* zinc-blende gallium(III) phosphide, hafnium at the gallium position (HfGa), spin state with total moment 0 μB for defect charge +1 and 1 μB for defect charge 0: DFT-HSE06 (remark: such values missed their lab check) relaxation energy (charge +1, from the geometry of charge 0) 0.09 eV, Huang Rhys factor (charge +1, from the geometry of charge 0) 3.7, effective phonon energy (charge +1, along the +1/0 configuration coordinate) 21 meV, relaxation energy (charge 0, from the geometry of charge +1) 0.09 eV, Huang Rhys factor (charge 0, from the geometry of charge +1) 3.6, effective phonon energy (charge 0, along the +1/0 configuration coordinate) 21 meV
* zincite (zinc(II) oxide), fluorine–hydrogen defect pair (F$_{\mathrm{O}}$–H$_{\mathrm{i}}$), spin state with total moment 1 μB for defect charge +1 and 0 μB for defect charge 0: HISS (remark: one charge is never the lowest (negative U); the pair isn't bound at some charges; such values missed their lab check) relaxation energy (charge +1, from the geometry of charge 0) 1.48 eV, relaxation energy (charge 0, from the geometry of charge +1) 1.61 eV
* diamond cubic silicon, aluminum–boron defect pair (AlSi–BSi), spin state with total moment 0 μB for defect charge 0 and 1 μB for defect charge -1: HISS (remark: from an extrapolated curve; such values missed their lab check) relaxation energy (charge 0, from the geometry of charge -1) 0.24 eV, Huang Rhys factor (charge 0, from the geometry of charge -1) 13
* cubic scandia in Ia$\bar{3}$, cubic, fluorine at the oxygen position (FO), spin state with total moment 0 μB for defect charge +1 and 1 μB for defect charge 0: HISS (remark: from an extrapolated curve; such values missed their lab check) relaxation energy (charge 0, from the geometry of charge +1) 1.20 eV, Huang Rhys factor (charge 0, from the geometry of charge +1) 25
* wurtzite aluminum nitride in P6$_3$mc, hexagonal, sulfur–vacancy defect pair (SN–VAl), spin state with total moment 3 μB for defect charge +1 and 2 μB for defect charge 0: DFT-HSE06 (remark: the spin is unsure; such values missed their lab check) relaxation energy (charge +1, from the geometry of charge 0) 0.78 eV, Huang Rhys factor (charge +1, from the geometry of charge 0) 12, effective phonon energy (charge +1, along the +1/0 configuration coordinate) 60 meV, relaxation energy (charge 0, from the geometry of charge +1) 0.71 eV, Huang Rhys factor (charge 0, from the geometry of charge +1) 9.9, effective phonon energy (charge 0, along the +1/0 configuration coordinate) 63 meV
* monoclinic IGZO (InGaZnO$_4$) in P2/m, monoclinic, magnesium–vacancy defect pair (MgZn–VIn), ordered cation arrangement, at the In site with 6 O nearest neighbours, mean distance 2.19 Å, net magnetization 1 μB in charge state -2 and 0 μB in charge state -3: DFT-HSE06 (remark: the same atoms are lower as another defect; the pair isn't bound at some charges; such values missed their lab check) relaxation energy (charge -2, from the geometry of charge -3) 0.95 eV, Huang Rhys factor (charge -2, from the geometry of charge -3) 28, effective phonon energy (charge -2, along the -2/-3 configuration coordinate) 29 meV, relaxation energy (charge -3, from the geometry of charge -2) 1.27 eV, Huang Rhys factor (charge -3, from the geometry of charge -2) 34, effective phonon energy (charge -3, along the -2/-3 configuration coordinate) 34 meV
* ordered Hf$_{0.5}$Zr$_{0.5}$O$_2$ in Pc, monoclinic, gold at the hafnium position (AuHf), spin state with total moment 1 μB for defect charge -2 and 0 μB for defect charge -3: DFT-r2SCAN (remark: it has rearranged away from the named sites; such values missed their lab check) relaxation energy (charge -2, from the geometry of charge -3) 1.58 eV, relaxation energy (charge -3, from the geometry of charge -2) 1.29 eV
* cubic carbon (C) in Fd$\bar{3}$m, cubic, sodium substitutional (NaC), total magnetization (μB): 2 for q = +1, 3 for q = 0, metastable minimum for q = +1: DD-r²SCAN (remark: may be a broken-symmetry spin state; such values missed their lab check) relaxation energy (charge +1, from the geometry of charge 0) 0.06 eV, Huang Rhys factor (charge +1, from the geometry of charge 0) 0.72, effective phonon energy (charge +1, along the +1/0 configuration coordinate) 86 meV, relaxation energy (charge 0, from the geometry of charge +1) 0.06 eV, Huang Rhys factor (charge 0, from the geometry of charge +1) 0.70, effective phonon energy (charge 0, along the +1/0 configuration coordinate) 85 meV